Computed values

With DFT (r2SCAN), we obtain for CrCdKBr6 [P312] (+1% equibiaxial strain in (0001), other strain components zero) a largest local spin magnetic moment μ_spin of 3.042 μB, a strain energy of 0.945 meV per atom and an average of the two in-plane principal stresses (tension taken as positive) of 0.553 GPa. With SG4, we obtain for La2NOCl [P3m1] a compression modulus of 71 GPa. Calculations on Rb2IrBr5 [P4/mmm] with MACE-MPA-0 (machine-learned potential) yield an elastic tensor component C44 of 2.57 GPa, a polycrystalline Poisson's ratio ν (Hill average) of 0.266, an aggregate compressional wave velocity VP of 1.898 km s⁻¹, a S-wave velocity of the polycrystalline material of 1.073 km s⁻¹ and an elastic Debye temperature θD of 106.5 K. Calculations on HfCoIn5 [P4/mmm] with PBEsol+DMFT yield a largest long-lived d-shell local moment in the paramagnetic state of 0.127 μB, a largest instantaneous d-electron local moment of 1.367 μB and a mass enhancement m*/m of 1.160. With EAM (force field), we obtain for Co3CuNi4 [Cm] (-3% biaxial strain in the (001) plane) a mean atomic volume of 11 Å³/atom. With r2SCAN+rVV10, we obtain for AgK5O2Se [P4/mmm] an electron band mass of 1.10 m_0. With evGW0@r2SCAN, we obtain for YIn5AlN7 [R3m] (+2% biaxial strain in the (0001) plane) a calculated electronic band gap of 1.1 eV. With DFT-PBEsol, we obtain for Al5Ir [P4/mmm] a mean atomic volume of 15 Å³/atom. Calculations on BaPtTeS6 [P-31m] with hybrid DFT (HSE06) yield a calculated electronic band gap of 0.0 eV. With DFT-PBEsol, we obtain for Al3Fe4Mn [P4/mmm] a heat of formation of -0.3 eV per atom. Calculations on PbLa2I2 [R-3m] (ε_biax = -0.5% in the (001) plane) with PET-OMat-S+D3(BJ) (machine-learned potential) yield a mean atomic volume of 39 Å³/atom. With SOGGA, we obtain for Pb2AlBiO6 [Fm-3m] (remark: without LO-TO splitting) a highest phonon wavenumber at q = 0 (without LO–TO splitting) of 730 cm^-1. With DFT-PBEsol, we obtain for Cu3SrO4 [Pm-3n] a 589 nm reflectivity of 22.68 %, a refractive index at 589 nm of 1.878, a 589 nm extinction coefficient of 1.197, a refractive index at 193 nm of 1.340 and a 193 nm extinction coefficient of 1.040. With DFT-PBEsol, we obtain for BiGaPt2Zr2 [I-42d] (ε_biax = +1% in the (110) plane) a hole conductivity effective mass (directional harmonic mean) of 0.460 m_0, a strain energy of 2.913 meV per atom and an average of the two in-plane principal stresses (tension taken as positive) of 2.189 GPa. Calculations on Sc2InS [R-3m] (+3% uniaxial strain along [1-100], other dimensions held) with DFT (r2SCAN) yield a mean nearest-neighbour (NN) spacing of 2.691 Å, a min. S–1NN distance of 2.556 Å and a largest S–ligand distance in the first coordination shell of 2.587 Å. With hybrid DFT (HSE06), we obtain for RuPt4Zn [P4/mmm] a DOS within ~0.2 eV of EF of 0.549 states/eV per atom, a G_Hill of 106.5 GPa, an aggregate Young's modulus Y (VRH) of 280.1 GPa, an elastic tensor component C11 of 434.0 GPa, an elastic tensor component C12 of 145.7 GPa and an elastic tensor component C13 of 193.8 GPa.